Simulation summary

DFT (r2SCAN) predicts that a F–C defect pair (F_{i}–C_{i}) in 4H-SiC (P63mc) (4H polytype, charge -2, Cs symmetry, atom: the defect's C, with 1 C and 3 Si as neighbours) (remark: further local modes may be missing) has a maximum eigenvalue of the atom's 3×3 on-site Hessian block (all other atoms frozen) of 46.9 eV/Å², a self-force constant along the middle principal axis with the rest of the lattice frozen of 23.1 eV/Å² and an on-site force constant along the softest direction (all other atoms fixed) of 14.6 eV/Å².
DFT (r2SCAN) predicts that substitutional Mg on the In site (Mg_{In}) in bixbyite In2O3 (charge -1, S6 symmetry, atom: the defect's Mg, with 6 O as neighbours) has a maximum eigenvalue of the atom's 3×3 on-site Hessian block (all other atoms frozen) of 8.83 eV/Å², a self-force constant along the middle principal axis with the rest of the lattice frozen of 8.81 eV/Å² and an on-site force constant along the softest direction (all other atoms fixed) of 6.08 eV/Å².
DFT (r2SCAN) predicts that a Si–Ga defect pair (Si_{Al}–Ga_{Al}) in sapphire (Al2O3) (charge -1, C3 symmetry, atom: the defect's Si, with 6 O as neighbours) has a maximum eigenvalue of the atom's 3×3 on-site Hessian block (all other atoms frozen) of 28.4 eV/Å², a self-force constant along the middle principal axis with the rest of the lattice frozen of 28.3 eV/Å² and an on-site force constant along the softest direction (all other atoms fixed) of 23.1 eV/Å².
DFT (r2SCAN) predicts that a Li–Mg defect pair (Li_{i}–Mg_{Zn}) in ZnO (charge +1, Cs symmetry, atom: the defect's Li, with 3 O and 6 Zn as neighbours) has a maximum eigenvalue of the atom's 3×3 on-site Hessian block (all other atoms frozen) of 6.76 eV/Å², a self-force constant along the middle principal axis with the rest of the lattice frozen of 6.57 eV/Å² and an on-site force constant along the softest direction (all other atoms fixed) of 4.58 eV/Å².
DFT (r2SCAN) gives a Te–Be defect pair (Te_{As}–Be_{Ga}) in GaAs (charge 0, C3v symmetry, atom: the defect's Be, with 3 As and 1 Te as neighbours) a maximum eigenvalue of the atom's 3×3 on-site Hessian block (all other atoms frozen) of 7.73 eV/Å², a self-force constant along the middle principal axis with the rest of the lattice frozen of 7.72 eV/Å² and an on-site force constant along the softest direction (all other atoms fixed) of 5.21 eV/Å².
DFT (r2SCAN) gives a N–Ge defect pair (N_{O}–Ge_{Zr}) in monoclinic ZrO2 (P21/c) (charge +1, at a 3-fold site of O, C1 symmetry, atom: the defect's N, with 1 O, 1 Ge and 2 Zr as neighbours) a maximum eigenvalue of the atom's 3×3 on-site Hessian block (all other atoms frozen) of 26.8 eV/Å², a self-force constant along the middle principal axis with the rest of the lattice frozen of 17.0 eV/Å² and an on-site force constant along the softest direction (all other atoms fixed) of 8.63 eV/Å².
DFT (r2SCAN) predicts that a Li–Au defect pair (Li_{i}–Au_{Si}) in Si (charge 0, C3v symmetry, atom: the defect's Li, with 9 Si and 1 Au as neighbours) (remark: the ground state's spin is unsure) has a maximum eigenvalue of the atom's 3×3 on-site Hessian block (all other atoms frozen) of 4.99 eV/Å², a self-force constant along the middle principal axis with the rest of the lattice frozen of 3.94 eV/Å² and an on-site force constant along the softest direction (all other atoms fixed) of 3.93 eV/Å².
DFT (r2SCAN) predicts that a P–B defect pair (P_{Si}–B_{Ge}) in zincblende SiGe (an ordered alloy, charge 0, C3v symmetry, atom: the defect's P, with 1 B and 3 Ge as neighbours) has a maximum eigenvalue of the atom's 3×3 on-site Hessian block (all other atoms frozen) of 11.3 eV/Å², a self-force constant along the middle principal axis with the rest of the lattice frozen of 11.2 eV/Å² and an on-site force constant along the softest direction (all other atoms fixed) of 10.5 eV/Å².
DFT (r2SCAN) gives Al on Zn's site next to a vacancy of Zn in zinc-blende ZnSe (F-43m) (charge -1, Cs symmetry, atom: the defect's Al, with 4 Se as neighbours) a maximum eigenvalue of the atom's 3×3 on-site Hessian block (all other atoms frozen) of 12.1 eV/Å², a self-force constant along the middle principal axis with the rest of the lattice frozen of 9.39 eV/Å² and an on-site force constant along the softest direction (all other atoms fixed) of 9.35 eV/Å².
DFT (r2SCAN) predicts that a H–Ti defect pair (H_{i}–Ti_{Hf}) in polar orthorhombic HfO2 (Pca21) (charge -2, C1 symmetry, atom: the defect's H, with 3 Hf and 5 O as neighbours) has a maximum eigenvalue of the atom's 3×3 on-site Hessian block (all other atoms frozen) of 9.11 eV/Å², a self-force constant along the middle principal axis with the rest of the lattice frozen of 7.12 eV/Å², an on-site force constant along the softest direction (all other atoms fixed) of 4.23 eV/Å² and an EZP(H) − EZP(D) in the harmonic approximation of 72 meV.
DFT (r2SCAN) gives a N–P defect pair (N_{i}–P_{N}) in GaN (charge -1, C1 symmetry, atom: the defect's N, with 1 P and 3 Ga as neighbours) a maximum eigenvalue of the atom's 3×3 on-site Hessian block (all other atoms frozen) of 37.2 eV/Å², a self-force constant along the middle principal axis with the rest of the lattice frozen of 22.0 eV/Å² and an on-site force constant along the softest direction (all other atoms fixed) of 8.83 eV/Å².
DFT (r2SCAN) gives a Si–F defect pair (Si_{La}–F_{O}) in hexagonal La2O3 (charge 0, at a 4-fold site of O, C1 but nearly Cs symmetry, atom: the defect's Si, with 3 O as neighbours) a maximum eigenvalue of the atom's 3×3 on-site Hessian block (all other atoms frozen) of 23.3 eV/Å², a self-force constant along the middle principal axis with the rest of the lattice frozen of 21.7 eV/Å² and an on-site force constant along the softest direction (all other atoms fixed) of 13.9 eV/Å².
DFT (r2SCAN) predicts that C on N's site next to Si on Al's site in wurtzite AlN (P63mc) (charge +1, Cs symmetry, atom: the defect's C, with 1 Si and 3 Al as neighbours) has a maximum eigenvalue of the atom's 3×3 on-site Hessian block (all other atoms frozen) of 27.2 eV/Å², a self-force constant along the middle principal axis with the rest of the lattice frozen of 15.4 eV/Å² and an on-site force constant along the softest direction (all other atoms fixed) of 13.1 eV/Å².
DFT (r2SCAN) gives a Si–N defect pair (Si_{Ga}–N_{P}) in GaP (charge -1, Cs symmetry, atom: the defect's N, with 1 Si and 2 Ga as neighbours) a maximum eigenvalue of the atom's 3×3 on-site Hessian block (all other atoms frozen) of 27.2 eV/Å², a self-force constant along the middle principal axis with the rest of the lattice frozen of 15.9 eV/Å² and an on-site force constant along the softest direction (all other atoms fixed) of 2.69 eV/Å².
DFT (r2SCAN) predicts that a F–Bi defect pair (F_{i}–Bi_{Ge}) in Ge (at the measured lattice, charge 0, C3v symmetry, atom: the defect's F, with 1 Ge as neighbours) (remark: the cell may be too small; may depend on the cell's size and k-points) has a maximum eigenvalue of the atom's 3×3 on-site Hessian block (all other atoms frozen) of 8.26 eV/Å², a self-force constant along the middle principal axis with the rest of the lattice frozen of 3.80 eV/Å² and an on-site force constant along the softest direction (all other atoms fixed) of 3.79 eV/Å².
DFT (r2SCAN) gives interstitial O in cubic Y2O3 (Ia-3) (charge +1, C1 symmetry, atom: the defect's O, with 1 O and 3 Y as neighbours) a maximum eigenvalue of the atom's 3×3 on-site Hessian block (all other atoms frozen) of 35.2 eV/Å², a self-force constant along the middle principal axis with the rest of the lattice frozen of 10.9 eV/Å² and an on-site force constant along the softest direction (all other atoms fixed) of 1.01 eV/Å².
DFT (r2SCAN) predicts that a H–Ti defect pair (H_{i}–Ti_{Mo}) in 2H-MoS2 (2H polytype, at the measured lattice, charge -1, Cs symmetry, atom: the defect's H, with 1 S as neighbours) (remark: the structure may be metastable in r2SCAN) has a maximum eigenvalue of the atom's 3×3 on-site Hessian block (all other atoms frozen) of 23.1 eV/Å², a self-force constant along the middle principal axis with the rest of the lattice frozen of 1.03 eV/Å², an on-site force constant along the softest direction (all other atoms fixed) of 0.92 eV/Å² and an EZP(H) − EZP(D) in the harmonic approximation of 63 meV.
DFT (r2SCAN) predicts that a N–Al defect pair (N_{Te}–Al_{Zn}) in ZnTe (charge 0, C3v symmetry, atom: the defect's Al, with 1 N, 3 Te and 3 Zn as neighbours) (remark: further local modes may be missing) has a maximum eigenvalue of the atom's 3×3 on-site Hessian block (all other atoms frozen) of 15.7 eV/Å², a self-force constant along the middle principal axis with the rest of the lattice frozen of 6.17 eV/Å² and an on-site force constant along the softest direction (all other atoms fixed) of 6.17 eV/Å².
DFT (r2SCAN) predicts that an O–C defect pair (O_{P}–C_{P}) in InP (charge 0, Cs symmetry, atom: the defect's C, with 4 In as neighbours) (remark: the structure may be metastable in r2SCAN) has a maximum eigenvalue of the atom's 3×3 on-site Hessian block (all other atoms frozen) of 13.5 eV/Å², a self-force constant along the middle principal axis with the rest of the lattice frozen of 11.8 eV/Å² and an on-site force constant along the softest direction (all other atoms fixed) of 9.72 eV/Å².
DFT (r2SCAN) gives a N–N defect pair (N_{O}–N_{O}) in tetragonal rutile SnO2 (charge +2, C1 symmetry, atom: one of the defect's two N, with 1 N and 3 Sn as neighbours) a maximum eigenvalue of the atom's 3×3 on-site Hessian block (all other atoms frozen) of 47.3 eV/Å², a self-force constant along the middle principal axis with the rest of the lattice frozen of 14.0 eV/Å² and an on-site force constant along the softest direction (all other atoms fixed) of 4.67 eV/Å².
DFT (r2SCAN) predicts that a N–N defect pair (N_{O}–N_{O}) in rhombohedral LaAlO3 (R-3c) (charge +4, C1 symmetry, atom: one of the defect's two N, with 1 N, 1 Al and 2 La as neighbours) (remark: the structure may be metastable in r2SCAN) has a maximum eigenvalue of the atom's 3×3 on-site Hessian block (all other atoms frozen) of 134.2 eV/Å², a self-force constant along the middle principal axis with the rest of the lattice frozen of 6.92 eV/Å² and an on-site force constant along the softest direction (all other atoms fixed) of 4.41 eV/Å².
DFT (r2SCAN) gives O on N's site next to S on N's site in BN (F-43m) (charge 0, Cs symmetry, atom: the defect's O, with 3 B as neighbours) a maximum eigenvalue of the atom's 3×3 on-site Hessian block (all other atoms frozen) of 38.3 eV/Å², a self-force constant along the middle principal axis with the rest of the lattice frozen of 33.2 eV/Å² and an on-site force constant along the softest direction (all other atoms fixed) of 14.7 eV/Å².